DFT results

Q: What does r²SCAN + T-matrix give for C-site Hf in 4H-carborundum (space group P63mc, no. 186) (4H, neutral Hf_C(h), relaxed off-center, Hf_i–V_C-like) (remark: not checked against measurements)?
A: The phonon-scattering resonance frequency f_res is 2.9 THz.

Q: What does PBEsol (partly with r²SCAN force constants) + T-matrix give for an interstitial Ti atom in cubic C (carbon) (space group Fd-3m, no. 227) (charge-neutral) (remark: not checked against measurements; from a small supercell, whose images affect the defect strongly)?
A: The phonon-scattering resonance frequency f_res is 9.6 THz.

Task: estimate the HSE06 (partly with r²SCAN force constants) + T-matrix result for substitutional B in Si (elemental silicon) (charge state -1) (remark: not checked against measurements).
Answer: phonon-scattering resonance frequency f_res 7.0 THz

Q: What does PBEsol (partly with r²SCAN force constants) + T-matrix give for Ga-site C in GaAs (gallium(III) arsenide) (uncharged, spin magnetic moment 1 μ_B) (remark: not checked against measurements; leaves out scattering by the defect's spin or reorientation; the change in the bonds probably reaches beyond the atoms calculated; from a small supercell, whose images affect the defect strongly)?
A: The phonon-scattering resonance frequency f_res is 3.3 THz.

Q: What does PBEsol (partly with r²SCAN force constants) + T-matrix give for Al-site Mo in AlN (aluminium nitride) (defect charge +1, spin magnetic moment 2 μ_B) (remark: not checked against measurements; the defect's scattering is probably a little low; a weak resonance can come from the cell's size; leaves out scattering by the defect's spin or reorientation)?
A: The phonon-scattering resonance frequency f_res is 3.0 THz.